DFT results

## amorphous SiO2 with 4.1 OH per nm², gain peak (mostly the O-C stretch of CH3 bonded to O) in the infrared difference spectrum (after less before, reacting groups only, field normal to the surface, 20 cm-1 line width) of the step O-H* + Si(nPr)(OMe)3 → O-Si(nPr)(OMe)2* + MeOH, 1.5 nm² cell
r²SCAN+rVV10 results
remark: such values missed their lab check in r2SCAN+rVV10; one small patch, and a learned potential made the glass; the product may have lower forms
harmonic frequency: 1104 cm⁻¹